| Compound | Space group | Method | Result |
|---|---|---|---|
| Sr2WO5 | Pnma | DFT-r2SCAN | average Bader charge of Sr 1.65 e; average Bader charge of W 3.09 e; average Bader charge of O -1.28 e |
| MnIn(BF₄)F₂ | C2, #5 | r2SCAN+U | Mn atomic magnetic moment μ(Mn) 4.06 μB |
| CsAcNb₂O₇ | P4/mmm, #123 | DFT-r2SCAN | E_f -3.12 eV/atom |
| C₁₀H₉Cl₂NO₃ | P1̄, #2 | r2SCAN+rVV10 | effective mass m_n* for electrons 12° away from [11̄0] 5.4 m0; effective electron mass at 18° to the a direction 13 m0; electron effective mass at 5° from the normal to the ab plane 35 m0 |